DFT results

When tetragonal F7 Sc1 Zn2 (space group I4/mmm, tetragonal) is calculated with r2SCAN meta-GGA, the magnetic moment per atom is 0.0 Bohr magnetons per atom.